[GFN1-xTB (tight binding)] hexagonal WMo3S8 (P-6m2), shear strain of +1.12% between the [1-100] and [0001] directions (remark: doubtful: it relaxed to a cell whose proportions differ from the given one's by over 8%; without LO-TO splitting): top optical phonon = 443 cm⁻¹
[DFT-PBEsol] rhombohedral InGa2Al2N5 (R3m) (remark: without LO-TO splitting): top optical phonon = 775 cm⁻¹
[r²SCAN+D3(BJ)] rhombohedral CAsO3 (R-3m) (remark: without LO-TO splitting): top optical phonon = 1528 cm⁻¹
[DFT-HSE06] hexagonal Zr2Se (P63/mmc) (remark: without LO-TO splitting): top optical phonon = 252 cm⁻¹
[SevenNet-l3i5 (machine-learned potential)] monoclinic YIn2AlN4 (Pm) (remark: without LO-TO splitting): top optical phonon = 667 cm⁻¹
[SevenNet-l3i5 (machine-learned potential)] tetragonal MoPt3Al2 (P4/mmm) (remark: without LO-TO splitting): top optical phonon = 305 cm⁻¹
[r²SCAN+D3(BJ)] Sn3PtS6Se2 (P3m1), +1.2% uniaxial strain along [11-20] (remark: without LO-TO splitting): top optical phonon = 356 cm⁻¹
[DFT-PBEsol] monoclinic CsRb2NbSe3Te (Cm), ε_[010] = +2%, uniaxial (remark: without LO-TO splitting): top optical phonon = 317 cm⁻¹
[PET-OMat-S (machine-learned potential)] cubic Pt6AuSb (Fm-3m) (remark: without LO-TO splitting): top optical phonon = 172 cm⁻¹
[r²SCAN+D3(BJ)-ATM] tetragonal BaAu2O4 (I41/a), ε_[001] = +2.4%, uniaxial (remark: without LO-TO splitting): top optical phonon = 608 cm⁻¹
[DFT-r2SCAN] HfTiN2S (I4mm) (remark: without LO-TO splitting): top optical phonon = 676 cm⁻¹
[DFT (LDA)] hexagonal KGaGe (P63/mmc), at the lattice parameters of KGaSi (remark: without LO-TO splitting): top optical phonon = 300 cm⁻¹
[vdW-DF2] tetragonal BaZnCd3 (I4mm) (remark: without LO-TO splitting): top optical phonon = 133 cm⁻¹
[PET-OMAD-S (machine-learned potential)] MgNbPt2 (P4/mmm) (remark: without LO-TO splitting): top optical phonon = 293 cm⁻¹
[DFT-r2SCAN] CaTiO3 (R-3) (remark: without LO-TO splitting): top optical phonon = 705 cm⁻¹
[DFT-HSE06] In2Ga4PAs5 (Pmm2), -3.6% uniaxial strain along [001] (remark: without LO-TO splitting): top optical phonon = 366 cm⁻¹